DFT results

| formula | space group | method | G-modulus [GPa] | Young's modulus E [GPa] |
|---|---|---|---|---|
| RuRh2Si4 | I41/a, #88 | r2SCAN meta-GGA | 117 | 295 |
| MgTi2N3 | Immm, #71 | r2SCAN meta-GGA | 196 | 466 |
| YBeSi | P-6m2, #187 | r2SCAN meta-GGA | 90 | 206 |
| MnOsAl3 | I4mm, #107 | r2SCAN meta-GGA | 95 | 234 |
| W12O32N | Amm2, #38 | r2SCAN meta-GGA | 95 | 248 |
| Nb2Mo2C3 | C2/m, #12 | DFT (PBEsol) | 135 | 339 |
| Ni2HfTe2 | Pnma, #62 | r2SCAN meta-GGA | 19 | 47 |
| La3ThSi8 | P6/mmm, #191 | r2SCAN meta-GGA | 29 | 78 |
| VMoO5 | P4/n | r2SCAN meta-GGA | 41 | 84 |
| Ga2Al4S9 | Cmc21, #36 | r2SCAN meta-GGA | 15 | 36 |
| La3SbO3 | Pnma, #62 | r2SCAN meta-GGA | 35 | 93 |
| LaNiAsO6 | P-6c2, #188 | r2SCAN meta-GGA | 63 | 168 |
| BaMgPt2O6 | Cmcm, #63 | r2SCAN meta-GGA | 41 | 108 |
| Mg2Nb3AlB12 | P6/mmm | r2SCAN meta-GGA | 188 | 435 |
| CdZnMo3O8 | P63mc, #186 | r2SCAN+U | 67 | 178 |
| LiCdGa3As4 | P-43m, #215 | r2SCAN+rVV10 | 36 | 91 |